tetragonal BIT
functional: r²SCAN
mean discharge potential against lithium with a lower cut-off of 1.5 V: 2.19 V
Li storage capacity down to 1.5 V: 275 mAh/g
ΔV/V (Li half-cell, discharged to 1.5 V): 73 %
capacity fraction attributable to Bi if fully reduced: 100 %

Bi3ScO6 in R-3
functional: r²SCAN
mean discharge potential against lithium with a lower cut-off of 1.5 V: 1.94 V
Li storage capacity down to 1.5 V: 314 mAh/g
ΔV/V (Li half-cell, discharged to 1.5 V): 53 %
capacity fraction attributable to Bi if fully reduced: 100 %

BiScO4 in P2/c
functional: r²SCAN
mean discharge potential against lithium with a lower cut-off of 1.5 V: 2.39 V
Li storage capacity down to 1.5 V: 421 mAh/g
ΔV/V (Li half-cell, discharged to 1.5 V): 65 %
capacity fraction attributable to Bi if fully reduced: 100 %